First-principles data

Formula  Symmetry  System  Functional  Remark  Result
laurite (RuS2)  -  (110) surface, terminated by S over Ru2S2, from the bulk band edges  r2SCAN  -  ionization potential (IP) 5.65 eV
GaZnON  Pca21, no. 29  v_Ga, at the chemical potentials of the host's decomposition phases  r2SCAN with HSE06 band edges  further charges may be stable  E_f(q = -3, E_F = E_VBM) 13.65 eV